Computed values

Calculations on t-phase ZrO2 (P42/nmc) doped with 3.12% Sc (cation-site basis) and 1.56% H (anion-site basis) (0 GPa, Zr31ScO63H quasirandom supercell, single configuration) with HSE06 (remark: not checked against measurements) yield a ⟨ε∞⟩ of 4.74. With HSE06, we obtain for Bi on Si's site next to a vacancy of Si in diamond cubic Si [Fd-3m] (charge +1, spin 1, about Cs symmetry) (remark: the ground state is unsure) a total spin population on the Bi atoms of 0.04 electrons and a total spin population on the Si atoms of 1.96 electrons.